First-principles data

r2SCAN run on ScNbInC in No. 186 (remark: doubtful: it includes the strain energy of another functional's geometry) finished: formation energy = -0.69 eV/atom
PET-OMAD-S (machine-learned potential) run on HfTiSi4 in No. 38 finished: volume = 14.9 Å³/atom
HSE06@PBE run on M'-yttrium tantalate in No. 13, (0 1 0) facet, 16.3 Å thin film finished: ionization potential = 8.84 eV
LDA run on TaNb2Si6 in No. 21 (remark: doubtful: it includes the strain energy of another functional's geometry) finished: formation energy = -0.62 eV/atom
PBE run on lithium metagermanate in No. 36, substitutional Si on the Ge site (SiGe), on 1 of 6 sublattice sites finished: substitution energy = -3.33 eV
HSE03 run on zinc tin antimonide in No. 122, (1 1 0) facet, 4.5 Å thin film finished: calculated band gap = 0.88 eV [experiment: bulk ZnSnSb2 (chalcopyrite, I-42d): band gap = 0.4 eV]
LAK run on Mg3STe2 in No. 12 (remark: doubtful: it includes the strain energy of another functional's geometry) finished: formation energy = -0.98 eV/atom
r2SCAN+D3(BJ) run on cubic aluminum phosphide, neutral missing P atom (VP), P-rich limit, 54-atom supercell finished: formation energy = 4.87 eV
PBE run on marcasite iron(II) disulfide, neutral antisite Fe on the S sublattice (FeS), 24-atom supercell at +2% (001) epitaxial strain finished: calculated widest gap near the Fermi level = 0.265 eV, calculated gap between filled and empty levels = 0.265 eV
PBEsol run on fluorite-type cobalt disilicide in No. 225, (1 1 0) facet, 5.6 Å thin film finished: density of states within about 0.2 eV of the Fermi level = 0.496 states/eV per atom
HSE06 run on silicon, (1 1 0) facet, 7.7 Å film with H-terminated surfaces finished: ionization potential = 5.18 eV
PET-MAD-S 1.6 (machine-learned potential) run on Ga4Sc3AlP8 in Fmm2 finished: bulk modulus = 75 GPa